Computed values

Task: estimate the HSE06 result for an O vacancy near the interface of orthorhombic Hf0.5Zr0.5O2(100) on amorphous SiO2 (3.0 Å into the amorphous SiO2 from interface 1, at a site bonded to 2 Si) (remark: one site in one model; shallow levels aren't counted).
Answer: stable charge with the Fermi level at the VBM of orthorhombic Hf0.5Zr0.5O2 2 e and stable charge with the Fermi level at the CBM of orthorhombic Hf0.5Zr0.5O2 0.00 e